Simulation summary

Task: estimate the LAK result for monoclinic FeBiTe in P21/c, no. 14 (remark: doubtful).
Answer: conduction-band effective mass 1.92 m₀

Task: estimate the PBEsol+D3(BJ) result for rhombohedral SnCd4SeTe4 in R3m, no. 160.
Answer: conduction-band effective mass 0.27 m₀

Q: What does DFT-r2SCAN give for orthorhombic YAgS2 in P212121, no. 19?
A: The conduction-band effective mass is 1.08 m₀.

Task: estimate the DFT-PBEsol result for monoclinic Cd2Zn2SeS3 in C2, no. 5.
Answer: conduction-band effective mass 0.12 m₀